DFT results

Task: estimate the r²SCAN result for VMnRuGa (F-43m).
Answer: average volume per atom 13 Å^3/atom

Task: estimate the r²SCAN result for V3IrPt2 (P4/mmm).
Answer: ΔHf -0.6 eV atom⁻¹

Task: estimate the r²SCAN result for Zr2S (P-3m1).
Answer: C11 194 GPa, C12 80.0 GPa, C13 99.5 GPa, C33 201 GPa, C44 74.7 GPa and C14 -36.6 GPa

Q: What does r²SCAN+rVV10 give for C3H6NNaO4 (P21/c)?
A: The hole density-of-states effective mass is 6.5 m0, the NV (300 K) is 4.1e+20 per cm³ and the energy separation between the two highest valence bands is 0.00 eV.

Task: estimate the HSE06 result for TlTbCdCl6 (P-31c) (remark: 4f levels left out).
Answer: calculated electronic band gap 4.7 eV

Task: estimate the r²SCAN+rVV10 result for C6H6CaCl2N2O (Pc).
Answer: Vzz(Ca) -2.26 ×10²¹ V/m², quadrupole asymmetry parameter for calcium 0.34, Ca NQCC (absolute value) 2.23 MHz, highest ν_NQR(Ca) 0.472 MHz, Vzz(O) -13.8 ×10²¹ V/m² and quadrupole asymmetry parameter for oxygen 0.55

Task: estimate the r²SCAN result for Cs2SeOF4 (Cmcm).
Answer: calculated smallest direct band-gap energy Eg,dir 5.71 eV

Q: What does r²SCAN+rVV10 give for Sn3TeSeS (P21/m)?
A: The average Bader volume of Sn is 25.4 Å³, the average Bader volume of Te is 38.7 Å³, the average Bader volume of Se is 30.2 Å³ and the average Bader volume of S is 25.1 Å³.